We ran r2SCAN on a neutral H interstitial in RbO4Br (Pnma) (48-atom cell) and found that its net spin magnetization integrated over the cell is 1 μ_B and its highest spin magnetic moment among all atomic sites is 0.279 μ_B.
When a neutral antimony vacancy (V_Sb) (site 5 of 7) in trigonal Al6AsIn2Sb7 (P3m1, trigonal) (48-atom cell) is calculated with r2SCAN (remark: doubtful), the net spin magnetization integrated over the cell is 1 μ_B and the highest spin magnetic moment among all atomic sites is 0.143 μ_B.
We ran LDA on a substitutional germanium impurity at the arsenic site (Ge_As) in monoclinic As2O3 (arsenic(III) oxide) (C2, monoclinic) (1 in 12) and found that its net spin magnetization integrated over the cell is 1 μ_B and its highest spin magnetic moment among all atomic sites is 0.575 μ_B.
We ran r2SCAN on a neutral manganese antisite on the actinium site (Mn_Ac) in monoclinic Ac2MnO6Zn (C2/m, monoclinic) (30-atom cell) and found that its net spin magnetization integrated over the cell is 13 μ_B and its highest spin magnetic moment among all atomic sites is 3.476 μ_B.
When a substitutional iron impurity at the gallium site (Fe_Ga) (next to 1 Ga and 3 Se) in rhombohedral Ga3InSe2Te2 (R3m, rhombohedral) (1 in 12) is calculated with rVV10 (remark: doubtful: the moment doesn't fit the electron count, so bands are partly filled on this k-mesh), the net spin magnetization integrated over the cell is 3.222 μ_B and the highest spin magnetic moment among all atomic sites is 2.956 μ_B.
When a substitutional indium impurity at the zinc site (In_Zn) (site 1 of 2) in rhombohedral Mg4O7Zn3 (R-3m, rhombohedral) (11.1% In) is calculated with r2SCAN (remark: doubtful), the net spin magnetization integrated over the cell is 0.320 μ_B and the highest spin magnetic moment among all atomic sites is 0.024 μ_B.
We ran LDA on a substitutional yttrium impurity at the ruthenium site (Y_Ru) in trigonal O6Ru2Sr (P-31m, trigonal) (16.7% Y) (remark: doubtful: the moment doesn't fit the electron count, so bands are partly filled on this k-mesh) and found that its net spin magnetization integrated over the cell is 1.36 μ_B and its highest spin magnetic moment among all atomic sites is 0.804 μ_B.
We ran PBEsol on a neutral boron vacancy (V_B) in triclinic B2CuO6Sn (P-1, triclinic) (30-atom cell) and found that its net spin magnetization integrated over the cell is 2 μ_B and its highest spin magnetic moment among all atomic sites is 0.826 μ_B.
When a neutral sulfur vacancy (V_S) (site 3 of 3) in hexagonal AlFeGd3S7 (P63, hexagonal) (24-atom cell) is calculated with PBEsol, the net spin magnetization integrated over the cell is 44 μ_B and the highest spin magnetic moment among all atomic sites is 6.877 μ_B.
When a neutral Li vacancy (site 2 of 2) in Li5CrCl8 (Cmmm) (28-atom cell) is calculated with MS1, the net spin magnetization integrated over the cell is 5 μ_B and the highest spin magnetic moment among all atomic sites is 2.630 μ_B.
We ran OFR2 on Ru substituting for Zr in monoclinic ZrO2 (P21/c) (25% Ru) and found that its net spin magnetization integrated over the cell is 2 μ_B and its highest spin magnetic moment among all atomic sites is 1.441 μ_B.
We ran r²SCAN+rVV10 on a substitutional strontium impurity at the barium site (Sr_Ba) in tetragonal BaLaMgO6Ru (I-4, tetragonal) (1 in 4) (remark: not the ground state) and found that its net spin magnetization integrated over the cell is 12 μ_B and its highest spin magnetic moment among all atomic sites is 1.732 μ_B.
When a substitutional niobium impurity at the molybdenum site (Nb_Mo) (site 1 of 2) in orthorhombic Co5Mo2Rh (Amm2, orthorhombic) (1 in 8) is calculated with PBEsol, the net spin magnetization integrated over the cell is 6.162 μ_B and the highest spin magnetic moment among all atomic sites is 0.514 μ_B.
We ran r2SCAN on a neutral fluorine vacancy (V_F) in rhombohedral ClCsF2 (R-3m, rhombohedral) (32-atom cell) and found that its net spin magnetization integrated over the cell is 1 μ_B and its highest spin magnetic moment among all atomic sites is 0.468 μ_B.
When a neutral tungsten vacancy (Vac_W) (next to 5 S and 1 Se) in monoclinic S7SeV2W2 (Cm, monoclinic) (24-atom cell) is calculated with HSE12s, the net spin magnetization integrated over the cell is 4.426 μ_B and the highest spin magnetic moment among all atomic sites is 1.203 μ_B.
We ran r²SCAN+rVV10 on a substitutional oxygen impurity at the fluorine site (O_F) in rhombohedral KPF6 (potassium hexafluorophosphate) (R-3, rhombohedral) (16.7% O) and found that its net spin magnetization integrated over the cell is 1 μ_B and its highest spin magnetic moment among all atomic sites is 0.746 μ_B.
We ran PBEsol on a substitutional manganese impurity at the nickel site (Mn_Ni) in rhombohedral Ba3NiO4 (R-3c, rhombohedral) (1 in 4) (remark: doubtful: the moment doesn't fit the electron count, so bands are partly filled on this k-mesh) and found that its net spin magnetization integrated over the cell is 10.88 μ_B and its highest spin magnetic moment among all atomic sites is 3.509 μ_B.
When a substitutional copper impurity at the mercury site (Cu_Hg) in orthorhombic CdHg2S3 (Cmc21, orthorhombic) (1 in 12) is calculated with LDA (remark: doubtful), the net spin magnetization integrated over the cell is 0.386 μ_B and the highest spin magnetic moment among all atomic sites is 0.104 μ_B.
When Sc substituting for Ba in Ba2LaNbO6 (C2/m) (1 in 6) is calculated with r²SCAN+D3(BJ)-ATM, the net spin magnetization integrated over the cell is 1 μ_B and the highest spin magnetic moment among all atomic sites is 0.212 μ_B.
When C substituting for P in KPbP (P63mc) (25% C) is calculated with PBEsol+D3(BJ) (remark: doubtful), the net spin magnetization integrated over the cell is 0.225 μ_B and the highest spin magnetic moment among all atomic sites is 0.175 μ_B.
When a substitutional phosphorus impurity at the oxygen site (P_O) (site 7 of 8) in triclinic Ca2O8Ru3 (P1, triclinic) (1 in 16) is calculated with r2SCAN, the net spin magnetization integrated over the cell is 7 μ_B and the highest spin magnetic moment among all atomic sites is 1.302 μ_B.
We ran r²SCAN+rVV10 on Ni substituting for Ir in NaPbIrH6 (F-43m) (1 in 4) (remark: doubtful: the moment doesn't fit the electron count, so bands are partly filled on this k-mesh) and found that its net spin magnetization integrated over the cell is 0.852 μ_B and its highest spin magnetic moment among all atomic sites is 0.363 μ_B.
We ran HSEsol on a neutral lanthanum vacancy (V_La) in tetragonal BaLaMn2S5 (P4/mmm, tetragonal) (36-atom cell) (remark: not the ground state) and found that its net spin magnetization integrated over the cell is 33.27 μ_B and its highest spin magnetic moment among all atomic sites is 4.088 μ_B.
When a substitutional mercury impurity at the silver site (Hg_Ag) in monoclinic AgBr3Mn (C2/m, monoclinic) (16.7% Hg) is calculated with mTASK, the net spin magnetization integrated over the cell is 29 μ_B and the highest spin magnetic moment among all atomic sites is 4.663 μ_B.